{"compound": "transition state in the aqueous oxidation of the Ge-H bond of GeH3-H by peracetic acid", "system": "3 further explicit waters, etchant at 1 mol/L, one-step oxidation; at this point: Ge-O forms, H-O forms, Ge-H breaks and O-O breaks", "method": "ωB97M-V/SMD//B3LYP-D4", "remark": "probably too high, as this functional overestimates saddles with a long O-O bond", "Ge-H Wiberg bond order (bond to the leaving group)": 0.64, "intrinsic atomic orbital charge on the central Ge [e]": 0.48, "intrinsic atomic orbital charge on the leaving H [e]": 0.02, "Ge-O Wiberg bond order (forming bond)": 0.12}
{"compound": "the second transition state in the aqueous cleavage of the Ge-H bond of Ge(SiH3)(OH)2-H (a cluster model of SiGe) by HF2⁻", "system": "3 further explicit waters, etchant at 1 mol/L, associative path; at this point: Ge-H breaks and H transfer", "method": "ωB97M-V/SMD//B3LYP-D4", "Ge-H Wiberg bond order (bond to the leaving group)": 0.35, "intrinsic atomic orbital charge on the central Ge [e]": 1.24, "intrinsic atomic orbital charge on the leaving H [e]": -0.28}